Calculated properties

With r2SCAN+U, we obtain for SrV2(AsO4)2F2 in P1 a phonon mean free path at 50% cumulative lattice thermal conductivity at 300 K (BTE, r2SCAN+U) of 26.3 nm and a four-phonon contribution to the total scattering rate of heat-carrying phonons at 300 K (BTE, r2SCAN+U) of 8.2 %.
Calculations on La2SnSe in #141 (temperature: 300, grain: 1) with HSE (remark: without scattering by electrons; metallic, and in good metals electrons carry most of the heat; the lattice part leaves out scattering by electrons, so may be too high) yield a BTE-calculated κ_latt in the direction of easiest heat flow at 300 K (DFT-HSE06) of 10.72 W/(m K), an average isotopically pure lattice thermal conductivity at 300 K (BTE, HSE06) of 10.09 W/(m K), a HSE06 lattice thermal conductivity in the a direction at 300 K from the phonon BTE of 10.72 W/(m K), a b-axis lattice thermal conductivity at 300 K (HSE06, phonon BTE) of 10.72 W/(m K) and a c-axis κl at T = 300 K obtained by solving the BTE at the HSE06 level of 8.19 W/(m K).
Calculations on magnesium metaniobate in #60 with HSE yield an energy liberated by reaction with solid H2O of 0.00 eV per molecule.
With r²SCAN, we obtain for the (107) surface of Co2Al3 in I4/mmm a work function φ of 4.39 eV.